DFT results

compound; symmetry; system; method; calculated VBM–CBM gap [eV]; observed
rocksalt silver chloride; No. 225; +1.6% (111) biaxial strain; B3LYP; 2.69; unstrained AgCl (rock-salt, Fm-3m): band gap = 3.2 eV (300 K, indirect)
Al1 As2 Ga2 P1; No. 8; +2% (001) biaxial strain; GW (G₀W₀@PBE); 1.72; -
Hf1 O8 Ti2 V1; No. 35; -; PBE; 0.00; -
ordered HgS0.5Se0.5; No. 156; -2.4% (0001) biaxial strain; PBE+D3(BJ); 0.00; -